DFT results

[TASK] Rb5CuBiSb (R3m) (remark: doubtful): directionally averaged hole effective mass (harmonic mean) = 1.841 m₀
[r²SCAN+SOC] MAX-phase Zr2InN, Pb replacing In, 1 out of 8: DOS within ~0.4 eV of E_F = 0.395 states/eV per atom
[DFT (PBEsol)] monoclinic Cd1 Ga2 Sr1 Zn1 (C2): mean atomic volume = 21 Å³/atom
[DFT (PBEsol)] monoclinic Cd1 Mg3 Te6 Zn2 (Cm): directionally averaged hole effective mass (harmonic mean) = 0.348 m₀, CdZn5Te6–CdMg5Te6 mixing energy (Cm endmembers as reference) = 10.47 meV atom⁻¹
[WC] monoclinic yttrium orthoniobate, C replacing O (4-fold site), 1 out of 16 (remark: doubtful): calculated maximum gap around the Fermi energy = 1.243 eV; vs expt.: undoped YNbO4 (C2/c): optical gap 4.1 eV (absorbance spectrum)
[hybrid DFT (HSE06)] tetragonal Ag3 La5 (P4/mmm), Hf replacing La (next to 8 Ag and 6 La), 1 out of 20: DOS within ~0.4 eV of E_F = 0.961 states/eV per atom
[r²SCAN+rVV10] orthorhombic In1 S3 Sc1 (Cmc21), 2D form, 1-layer: conduction band minimum below the vacuum level = 4.4 eV
[DFT (PBEsol)] tetragonal Au3 In1 Sb2 (I4/mmm), (100)-oriented surface, 4.0 Å thick layer (remark: doubtful): DOS within ~0.2 eV of E_F = 0.512 states/eV per atom
[vdW-DF2] trigonal O6 Sn1 V2 (P-31m): DOS within ~0.4 eV of E_F = 0.558 states/eV per atom, spin polarization near E_F = 70.88 %, maximum site-projected spin moment = 0.856 Bohr magnetons
[PET-MAD-S 1.6 (machine-learned potential)] AuIn2 (I4/mcm): bulk modulus = 56 GPa
[DFT (r2SCAN)] orthorhombic Fr1 Na2 P1 (Pmmn): calculated maximum gap around the Fermi energy = 0.429 eV, calculated occupied-unoccupied gap = 0.429 eV
[HSEsol] trigonal Ge2 Se10 Sn3 (P-3m1): DOS within ~0.4 eV of E_F = 0.182 states/eV per atom